Calculated properties

Y2Ni4GeSb3 in P-4m2, 121Sb Mössbauer spectrum; DFT (r2SCAN); ⟨δ⟩ relative to InSb: 2.20 mm/s
Sr4TlSb3O in I4/mcm, 121Sb Mössbauer spectrum; r²SCAN+rVV10; ⟨δ⟩ relative to InSb: 0.26 mm/s
LaSb5O12 in R-3m, 121Sb Mössbauer spectrum; DFT (r2SCAN); ⟨δ⟩ relative to InSb: 3.44 mm/s
CsEu2RbSb2 in P4mm, no. 99, 121Sb Mössbauer parameters; r²SCAN+rVV10; ⟨δ⟩ relative to InSb: 1.20 mm/s
ErCuSb2 in P4/nmm, 121Sb Mössbauer spectrum; DFT (r2SCAN); ⟨δ⟩ relative to InSb: 0.20 mm/s
HfSb2Ti3 in I4mm, no. 107, 121Sb Mössbauer parameters; DFT (r2SCAN); ⟨δ⟩ relative to InSb: 2.54 mm/s
AlGa7Sb8 in F-43m, no. 216, 121Sb Mössbauer parameters; r²SCAN+rVV10; ⟨δ⟩ relative to InSb: 0.84 mm/s
O8PRbSb2 in C2/c, no. 15, 121Sb Mössbauer parameters; DFT (r2SCAN); ⟨δ⟩ relative to InSb: 8.51 mm/s
Pd4Sb3Sr2 in Cmce, no. 64, 121Sb Mössbauer parameters; DFT (r2SCAN); ⟨δ⟩ relative to InSb: 0.38 mm/s
LaSbSe in Imm2, no. 44, 121Sb Mössbauer parameters; r²SCAN+rVV10; ⟨δ⟩ relative to InSb: -1.06 mm/s
Li3Sr2HgSb4 in P-4m2, 121Sb Mössbauer spectrum; r²SCAN+rVV10; ⟨δ⟩ relative to InSb: 0.04 mm/s
Hf2Ni4Sb4Ti in I-42m, no. 121, 121Sb Mössbauer parameters; DFT (r2SCAN); ⟨δ⟩ relative to InSb: 2.32 mm/s